## PtInS4 in P3
r2SCAN+rVV10 results
mean atomic volume: 22.6 Å^3/atom

## V₃Sb₄ in C2/m, monoclinic
the learned potential PET-OMATPES, at its own relaxed structure and not DFT's results
mean atomic volume of the MLFF-optimized structure: 21.35 Å^3/atom
E_f (MLIP energies, MLIP-relaxed geometries): -0.183 eV atom⁻¹
MLIP energy above competing phases (MLIP-relaxed structures): -1 meV atom⁻¹

## Cu₃O₂(O₂) in P-1, triclinic
r2SCAN+U results
compression modulus: 120 GPa

## Ca₂Mg₃CdNiS₇ in R3m, rhombohedral
DFT (r2SCAN) results
formation energy: -1.54 eV atom⁻¹

## SrFe12O19 in P63/mmc
r2SCAN+U results
shear modulus G: 75 GPa
Young's modulus E: 198 GPa
lab value: Young's modulus = 180 GPa (ceramic, 296 K)

## Ti₄Fe₃Pd₄Sn₄ in P-43m, cubic
DFT (r2SCAN) results
formation energy: -0.41 eV atom⁻¹

## ScS2 in C2/c
r2SCAN+rVV10 results
formation energy: -1.81 eV atom⁻¹

## Ba₂SrFeN₃ in P2₁/m, monoclinic
DFT (r2SCAN) results
maximum magnetic moment on an individual atom: 2.05 μ_B
volume magnetization μ0M: 0.00 T
ferromagnetic stabilization energy relative to the lowest competing magnetic order: -14 meV per magnetic atom

## glaserite-type K₃Na(SeO₄)₂ in P-3m1, trigonal
DFT (r2SCAN) results
compression modulus: 34 GPa

## CuPN2 in I-42d
AFQMC on the volume (with the RPA's size correction) results
equilibrium volume V0 from auxiliary-field QMC: 9.60 Å^3/atom
auxiliary-field quantum Monte Carlo correction to the volume: 0.3 %
auxiliary-field QMC bulk modulus B: 220 GPa

## Cu2O(SO4) in C2/c
hybrid DFT (HSE06) results
HSE06-calculated average altermagnetic (AM) splitting of opposite-spin bands: 0.067 eV

## FeCN₃H₆Se₂ in P-1, triclinic
derived from the RPA on the spins' coupling (on r2SCAN+U's orbitals) results
EFM − E_AFM for the lowest antiparallel configuration (RPA): 526 meV per magnetic atom

## CuCoInO4 in P4122
r2SCAN+U results
volumetric mass density: 6.62 g/cm^3
formation energy ΔEcp relative to the most competing phases: 124 meV atom⁻¹

## AcBiOTeS in P4/nmm
HSE06 with spin-orbit coupling results
offset of the lowest direct bandgap above the fundamental bandgap (HSE06 hybrid functional with spin–orbit interaction): 0.00 eV
Eg(HSE06) − Eg(HSE06+SOC): 0.63 eV

## CuSn₂O₃ in P2₁, monoclinic, spin polarisation off
r2SCAN+rVV10 results
volumetric mass density: 7.25 g/cm^3
cohesive energy: 4.67 eV atom⁻¹
N(EF): 0.071 per eV per atom

## YRhCdSi in Cmcm, no spin
DFT (r2SCAN) results
formation energy: -0.82 eV atom⁻¹

## Fe₂VO₅ in C2/c, monoclinic
r2SCAN+U results
mean atomic volume: 10.3 Å^3/atom

## Cu₂Ti₂O₅ in C2/m, monoclinic
DFT (r2SCAN) results
net magnetic moment μ: 0.00 μB per atom

## NbFeGe in Pnma, orthorhombic
DFT (r2SCAN) results
mean atomic volume: 14.8 Å^3/atom

## ThMn2Ge2 in I4/mmm
DFT (r2SCAN) results
volumetric mass density: 8.58 g/cm^3
formation energy ΔEcp relative to the most competing phases: -126 meV atom⁻¹
cohesive energy: 4.63 eV atom⁻¹
N(EF): 0.26 per eV per atom

## MgCoSb₂ in P-3m1, trigonal
r2SCAN+rVV10 results
mean atomic volume: 20.3 Å^3/atom

## InNbTe₃ in P3, trigonal
r2SCAN+rVV10 results
formation energy: -0.41 eV atom⁻¹

## CoIrP in Pnma, orthorhombic
DFT (r2SCAN) results
maximum magnetic moment on an individual atom: 1.49 μ_B
volume magnetization μ0M: 0.00 T
absolute spin polarisation at the Fermi level: 0.00 %
ferromagnetic stabilization energy relative to the lowest competing magnetic order: -23.9 meV per magnetic atom

## Cs₃PrN₂ in P-42₁m, tetragonal
DFT (r2SCAN) results
remark: 4f moments left out; the magnetic order is undecided
net magnetic moment μ: 0.09 μB per atom

## naphthalene (C₁₀H₈)
r2SCAN+rVV10 results
net magnetic moment μ: 0.00 μB per atom

## Sn₅W₈O₂₂ in P6₃/m, hexagonal, spin polarisation off
r2SCAN+rVV10 results
formation energy: -2.01 eV atom⁻¹

## Nb₂SeO₆ in P1, triclinic
r2SCAN+rVV10 results
mean atomic volume: 13.7 Å^3/atom

## La2V2Ge3 in Cmcm
DFT (r2SCAN) results
maximum magnetic moment on an individual atom: 2.25 μ_B
volume magnetization μ0M: 0.00 T
absolute spin polarisation at the Fermi level: 0.00 %
ferromagnetic stabilization energy relative to the lowest competing magnetic order: -131 meV per magnetic atom

## MgB₂C₂ in Cmce, orthorhombic
diffusion Monte Carlo on cohesion (with LDA's fixed nodes) results
E_coh (DMC): 5.96 eV atom⁻¹

## Sr₄SiSe₂ in C2/m, monoclinic
DFT (r2SCAN) results
formation energy: -1.50 eV atom⁻¹

## Sn₃Ge₂ in C2, monoclinic
DFT (r2SCAN) results
mean atomic volume: 30.0 Å^3/atom

## PbO₂ in P-3m1, trigonal
vdW-DF-cx results
theoretical VBM–CBM gap: 0.31 eV
lab value: PbO2 (β, P42/mnm): optical gap = 1.7 eV